Calculated properties

La3YBiSb3 in No. 38; MVS; density of states within about 0.4 eV of the Fermi level: 0.083 states/eV per atom
LaIr4B4 in P42/n, Al substituting for B, 1 in 16; r2SCAN; lattice constant a: 7.747 Å; lattice constant c: 4.020 Å; mean distance from the doped site to its 5 nearest neighbours: 2.338 Å; change in volume per atom: 2.284 %
RuFe2Al3 in No. 123; PBEsol; elastic constant C13: 155.2 GPa; elastic constant C33: 297.9 GPa; elastic constant C44: 141.2 GPa; largest spin moment on one atom: 0.834 μB; Poisson's ratio (Hill average): 0.261; longitudinal speed of sound in a polycrystal: 7.084 km/s
In2GaAlTe4 in No. 121, Cd incorporated on the In sublattice, 1 in 8; r2SCAN; lattice constant a: 8.512 Å; lattice constant c: 6.781 Å; change in volume per atom: -1.396 %
InGaPSb in No. 25, neutral In antisite on the Sb site (next to 4 In), 32-atom cell, from the pure elements; LDA (remark: doubtful: it includes the strain energy of another functional's geometry); formation energy: 0.8 eV
TaNbPt14 in P4/mmm, neutral Ta-on-Pt antisite (site 4 of 5), 32-atom cell; r2SCAN; mean outward shift of the defect site's first shell of neighbours: -0.001 Å; largest shift of a host atom: 0.083 Å
In4GaAs3Sb2 in No. 8, neutral As monovacancy (site 3 of 3), 30-atom cell, from the pure elements; HSE06 (remark: doubtful: it includes the strain energy of another functional's geometry); formation energy: 2.8 eV
Fe5Ir in Cmmm, (100) surface, 6.1 Å film; HSE06; theoretical band gap: 0.0 eV
Ru3Rh2CoAl6 in No. 71, (001) surface, 6.3 Å film; HSE03 (remark: doubtful: it includes the strain energy of another functional's geometry); surface energy: 2.4 J/m²
PbMn2I6 in No. 12, 2D sheet, 2 layers; r²SCAN+rVV10; net magnetic moment: 1.1 μB per atom
NpAs2 in No. 129, neutral As monovacancy (8-fold site), 24-atom cell; r2SCAN; density of states within about 0.4 eV of the Fermi level: 0.680 states/eV per atom; spin polarisation near the Fermi level: 55.98 %; net spin moment of the cell: 23.7 μB; largest spin moment on one atom: 3.127 μB
IrB in P-6m2, (11-20) surface, 7.5 Å film; PBEsol; work function: 5.4 eV
Pd3Se4 in C2/m; rVV10; volume: 21 Å³ per atom
Sn4Bi2P in No. 166, (10-11) surface, 11.0 Å film; PBEsol; density of states within about 0.2 eV of the Fermi level: 0.465 states/eV per atom
TiPdNiAu in I-4m2; PBEsol; bulk modulus: 200 GPa
Mg6Ir2Ag in No. 164, (11-20) surface, 9.1 Å film; HISS; work function: 4.0 eV
Zr2Ni2Sn in No. 136, (100) surface, 10.5 Å film; r²SCAN+rVV10; density of states within about 0.2 eV of the Fermi level: 0.697 states/eV per atom
Sc2HfIr9 in No. 123, neutral N in an interstitial position, 24-atom cell; TM; density of states within about 0.4 eV of the Fermi level: 0.696 states/eV per atom
Zr2Ti2As4Te3Se in C2; PET-OMAD-S (machine-learned potential); bulk modulus: 79 GPa
TiNbV in No. 129, neutral vanadium monovacancy, 24-atom cell, from the pure elements; HSE06 (remark: doubtful: it includes the strain energy of another functional's geometry); formation energy: 2.6 eV
AsP in No. 11, Si incorporated on the As sublattice, 1 in 16; MACE-MPA-0 (machine-learned potential) (remark: doubtful: it includes the strain energy of another functional's geometry); substitution energy: 0.6 eV
Ge2BiInTe5 in No. 156, neutral Te monovacancy (site 4 of 5), 36-atom cell; HSE06; density of states within about 0.4 eV of the Fermi level: 0.231 states/eV per atom
Zr3V2C5 in No. 166, neutral C monovacancy (next to 6 V), 40-atom cell; PBEsol; density of states within about 0.4 eV of the Fermi level: 0.336 states/eV per atom
Ba2LaHfO6 in No. 12; PBEsol; density of states within about 0.4 eV of the Fermi level: 0.816 states/eV per atom